Calculated properties

crystal	symmetry	functional	unscreened plasma energy of free electrons [eV]	least unscreened plasma energy over polarisations [eV]	lowest plasmon [eV]	sunlight absorbed by an opaque piece [%]	daylight through a 10 nm film [%]	width of hyperbolic range [eV]
CrIr₂Ge	No. 139	r2SCAN	2.67	2.46	23.10	43	12	0.00